- K₂Ba₂OTe₂ (I4/mmm): DD-RSH-CAM with spin-orbit coupling theoretical VBM–CBM gap 3.77 eV
- AlSiNSeF₂ (Cc): r²SCAN+rVV10 theoretical VBM–CBM gap 2.53 eV
- YZrAsS₅ (P2₁): r²SCAN+rVV10 theoretical VBM–CBM gap 1.61 eV
- AgPd₂S₃ (P3̄m1): r²SCAN theoretical VBM–CBM gap 0.15 eV